Hf2RuAu6 in C2/m, (001) surface, 12.4 Å film / LDA (remark: doubtful: it includes the strain energy of another functional's geometry) / surface energy 2.10 J/m2
CoAsO$_{4}$(110) surface in Imma, no. 74, 4.0 Å film / r2SCAN / IP 6.94 eV
Cr$_{2}$CoGe(110) surface in F$\bar{4}$3m, no. 216, 4.0 Å film / PBEsol (remark: doubtful) / vacuum work function 4.48 eV
HfCrAl$_{4}$ in Pmma, no. 51, neutral interstitial N (N$_{i}$), 24-atom cell / PBEsol+DMFT / largest paramagnetic-state d-shell local moment at long times 1.156 μB / maximum instantaneous local moment of a d shell 2.237 μB
AgCuAl2 in P3m1 / LDA / density of states within about 0.4 eV of the Fermi energy 0.297 states/eV per atom
BaCuPS$_{4}$ in I$\bar{4}$, no. 82 / PBEsol / K$_{0}$ 36 GPa
Sr$_{2}$AlNbO$_{6}$ in I4/m, no. 87, neutral Al-site vacancy (VAl), 40-atom cell, from the pure elements / rMS-RPBEl (remark: doubtful: it includes the strain energy of another functional's geometry) / E$_{form}$ 12.35 eV
In$_{2}$AlAsSb$_{2}$(100) surface in I$\bar{4}$m2, no. 119, 6.6 Å film / r²SCAN+rVV10 / IP 4.91 eV